Simulation summary

crystal  functional  remark  result
InAlP (In fraction 0.8125)/InGaAs (In fraction 0.4375) heterojunction (substrate: In$_{0.8125}$Al$_{0.1875}$P(001))  HSE06+SOC  -  barrier height for electrons going from In$_{0.8125}$Al$_{0.1875}$P to In$_{0.4375}$Ga$_{0.5625}$As -0.509 eV; barrier height for holes going from In$_{0.8125}$Al$_{0.1875}$P to In$_{0.4375}$Ga$_{0.5625}$As -0.587 eV; calculated energy gap of In$_{0.8125}$Al$_{0.1875}$P 1.82 eV; calculated energy gap of In$_{0.4375}$Ga$_{0.5625}$As 0.727 eV
InGaAs (In fraction 0.0625)/In$_{0.0625}$Al$_{0.375}$Ga$_{0.5625}$As heterojunction (substrate: GaAs(001))  HSE06+SOC  -  barrier height for electrons going from In$_{0.0625}$Ga$_{0.9375}$As to In$_{0.0625}$Al$_{0.375}$Ga$_{0.5625}$As 0.346 eV; barrier height for holes going from In$_{0.0625}$Ga$_{0.9375}$As to In$_{0.0625}$Al$_{0.375}$Ga$_{0.5625}$As 0.201 eV; calculated energy gap of In$_{0.0625}$Ga$_{0.9375}$As 1.19 eV; calculated energy gap of In$_{0.0625}$Al$_{0.375}$Ga$_{0.5625}$As 1.74 eV
GaAsSb (Sb fraction 0.9375)/AlGaSb (Al fraction 0.875) heterojunction (substrate: InAs(001))  HSE06+SOC  -  barrier height for electrons going from GaAs$_{0.0625}$Sb$_{0.9375}$ to Al$_{0.875}$Ga$_{0.125}$Sb 0.458 eV; barrier height for holes going from GaAs$_{0.0625}$Sb$_{0.9375}$ to Al$_{0.875}$Ga$_{0.125}$Sb 0.352 eV; calculated energy gap of GaAs$_{0.0625}$Sb$_{0.9375}$ 0.548 eV; calculated energy gap of Al$_{0.875}$Ga$_{0.125}$Sb 1.36 eV
In$_{0.3125}$Ga$_{0.6875}$P$_{0.25}$Sb$_{0.75}$/InP heterojunction (substrate: InP(001))  HSE06+SOC  -  barrier height for electrons going from In$_{0.3125}$Ga$_{0.6875}$P$_{0.25}$Sb$_{0.75}$ to InP -0.295 eV; barrier height for holes going from In$_{0.3125}$Ga$_{0.6875}$P$_{0.25}$Sb$_{0.75}$ to InP 1.10 eV; calculated energy gap of In$_{0.3125}$Ga$_{0.6875}$P$_{0.25}$Sb$_{0.75}$ 0.581 eV; calculated energy gap of InP 1.38 eV
GaAsSb (Sb fraction 0.75)/Al$_{0.4375}$Ga$_{0.5625}$As$_{0.5}$Sb$_{0.5}$ heterojunction (substrate: InP(001))  HSE06+SOC  -  barrier height for electrons going from GaAs$_{0.25}$Sb$_{0.75}$ to Al$_{0.4375}$Ga$_{0.5625}$As$_{0.5}$Sb$_{0.5}$ 0.252 eV; barrier height for holes going from GaAs$_{0.25}$Sb$_{0.75}$ to Al$_{0.4375}$Ga$_{0.5625}$As$_{0.5}$Sb$_{0.5}$ 0.457 eV; calculated energy gap of GaAs$_{0.25}$Sb$_{0.75}$ 0.634 eV; calculated energy gap of Al$_{0.4375}$Ga$_{0.5625}$As$_{0.5}$Sb$_{0.5}$ 1.34 eV
ZnSeTe (Te fraction 0.3125)/MgS heterojunction (substrate: ZnSe(001))  HSE06+SOC  -  barrier height for electrons going from ZnSe$_{0.6875}$Te$_{0.3125}$ to MgS 0.465 eV; barrier height for holes going from ZnSe$_{0.6875}$Te$_{0.3125}$ to MgS 2.24 eV; calculated energy gap of ZnSe$_{0.6875}$Te$_{0.3125}$ 1.83 eV; calculated energy gap of MgS 4.54 eV
GaP/GaAs heterojunction (substrate: In$_{0.25}$Ga$_{0.75}$P(110))  HSE06+SOC  -  barrier height for electrons going from GaP to GaAs -0.120 eV; barrier height for holes going from GaP to GaAs -0.552 eV; calculated energy gap of GaP 2.10 eV; calculated energy gap of GaAs 1.43 eV
KNb$_{0.5}$Sb$_{0.5}$O$_3$/Ba$_{0.5}$Sr$_{0.5}$Zr$_{0.25}$Sn$_{0.75}$O$_3$ heterojunction (substrate: KNbO$_3$(001))  a dielectric-dependent hybrid+SOC  this method failed a lab check: barrier for electrons  barrier height for electrons going from KNb$_{0.5}$Sb$_{0.5}$O$_3$ to Ba$_{0.5}$Sr$_{0.5}$Zr$_{0.25}$Sn$_{0.75}$O$_3$ 0.787 eV